Computed values

Formula  System  Method  Remark  Result
β-trisilicon tetranitride  Bi dopant on a Si site, net spin moment: 0 μB for charge +1, 1 μB for charge 0  DD-r2SCAN + one-dimensional multiphonon theory with HSE06 coupling  one charge is never the lowest (negative U); such values missed their lab check badly, and real capture can be far faster  direct multiphonon capture cross-section at 300 K (hole capture at charge 0) 3.7e-22 cm²
bare GaP(110)  recoil ejection of P from the surface, kick along the outward normal to the P atom, which has 3 P-Ga bonds to the surface and lies 0.01 Å below the highest atom, 1.25 nm² cell at 0 K  r2SCAN+rVV10 on r2SCAN geometries  not checked against measurements  frozen-atom removal energy (to take neutral P far away with every atom frozen) 6.42 eV
nitrogen vacancy near the Si₃N₄/Si(001) interface  z = 0.2 Å into a-Si₃N₄ (z = 0 at interface 2), bonding neighbors: 3 Si  HSE  one site in one model; a nearby site is lower; a lower state of another sort isn't counted; this method missed its lab check  transition level above valence band of amorphous Si3N4 (+1/0) 2.08 eV; transition level below conduction band of amorphous Si3N4 (+1/0) 2.37 eV
bare (110)-oriented molybdenum surface  surface Mo atom (bonded to H and 10 Mo, and to Si of the adsorbate; level with the adsorbate-free surface's top heavy atom) beside reacted Si(nPr)(OMe)3 (split into C5H13O2Si (on Mo) and CH3O (on Mo)), adsorbate coverage of 0.65 per nm²  r2SCAN on r2SCAN+rVV10 geometries  other products may be lower  Bader charge of Mo (ground state) 0.08 e; Bader charge of Mo (with the core hole, counting its charge) -0.36 e
a-SiO₂ with an OH site density of 4.1 sites/nm²  PCl3 adsorbed, slab cell with a surface area of 1.45 nm²  rev-vdW-DF2//r2SCAN+rVV10  not checked against measurements; one patch of a glass that a learned potential made; the slab has a lower form  molecular adsorption energy (negative if bound) -0.58 eV
the gas-phase dissociative ionization e⁻ + OiPr → Me2CO⁺ + H + 2 e⁻  parent molecule: isopropoxyl radical  ωB97M-V//ωB97X-D3(BJ)  not checked against measurements  thermochemical threshold energy at 0 K 10.00 eV
O vacancy with added H near the amorphous HfO₂/amorphous In₂O₃ interface  0.0 angstroms inside the HfO₂ (amorphous) from interface 1  HSE  one site in one model; a lower structure may be missing; the passivant doesn't stay bonded at the defect; binding against interstitial H probably comes from the glass's unlike sites, not an attraction; includes a wider rearrangement of the stack; its depth differs with its charge; not checked against measurements  binding energy (positive if bound) relative to interstitial H 5.4 Å into the amorphous HfO2 (Fermi level at mid-gap of amorphous In2O3) 0.59 eV
neutral O atom interacting with a second neutral O atom in vacuum  spin-polarized (unrestricted), lowest state found  scalar-relativistic r2SCAN  -  net number of unpaired spins (0.9 Å apart) 2; net number of unpaired spins (1 Å apart) 2; net number of unpaired spins (1.1 Å apart) 2